Calculated properties

Calculations on Be2SnGeAs4 in I-4 (+1% biaxial strain in the (001) plane) with HSE yield an a-axis lattice constant of 5.555 Å, a cell parameter along the c axis of 10.98 Å, a crystallographic density D_x of 4.989 g/cm3, a nearest-neighbor distance averaged over all atoms of 2.334 Å, a minimum first-shell coordination distance d_min of Sn of 2.598 Å and a distance from tin to the furthest atom in its first coordination sphere of 2.598 Å.
Calculations on GeSiO4 in Pmmm with r²SCAN yield an a-axis lattice constant of 2.770 Å, a lattice constant b of 6.079 Å, a cell parameter along the c axis of 6.096 Å, a crystallographic density D_x of 5.330 g/cm3 and a nearest-neighbor distance averaged over all atoms of 1.811 Å.
Calculations on NaAsSe2 in R-3m with HSE yield an a-axis lattice constant of 3.892 Å, a cell parameter along the c axis of 20.91 Å, a crystallographic density D_x of 4.647 g/cm3 and a nearest-neighbor distance averaged over all atoms of 2.774 Å.
Calculations on CoZrGe in P4/nmm with r²SCAN yield an a-axis lattice constant of 3.814 Å, a cell parameter along the c axis of 6.432 Å, a crystallographic density D_x of 7.910 g/cm3 and a nearest-neighbor distance averaged over all atoms of 2.525 Å.
With HSE, we obtain for Sn2Cs2Cl5I in Amm2 (+2% (001) biaxial strain) an a-axis lattice constant of 5.733 Å, a lattice constant b of 12.17 Å, a cell parameter along the c axis of 11.39 Å, a crystallographic density D_x of 3.376 g/cm3, a nearest-neighbor distance averaged over all atoms of 2.929 Å and a minimum first-shell coordination distance d_min of Cs of 3.596 Å.
Experimentally, TeO2 (paratellurite, P41212) at ambient pressure has a density of 6 g/cm³ (293 K). Calculations on TeO2 in C2 (at 6 GPa) with GGA-PBEsol yield an a-axis lattice constant of 6.823 Å, a lattice constant b of 4.427 Å, a cell parameter along the c axis of 5.236 Å, a crystallographic density D_x of 6.713 g/cm3, a nearest-neighbor distance averaged over all atoms of 1.950 Å and a minimum first-shell coordination distance d_min of O of 1.933 Å.
With r²SCAN, we obtain for Pt3CaP in I4mm an a-axis lattice constant of 4.011 Å, a cell parameter along the c axis of 10.82 Å, a crystallographic density D_x of 12.52 g/cm3 and a nearest-neighbor distance averaged over all atoms of 2.418 Å.
With HSE, we obtain for SnNiO3 in R-3 (uniaxial strain ε = -2.25% along [11-20]) an a-axis lattice constant of 5.252 Å, a cell parameter along the c axis of 14.07 Å, a crystallographic density D_x of 6.793 g/cm3, a nearest-neighbor distance averaged over all atoms of 2.020 Å, a minimum first-shell coordination distance d_min of Ni of 2.036 Å and a distance from nickel to the furthest atom in its first coordination sphere of 2.160 Å.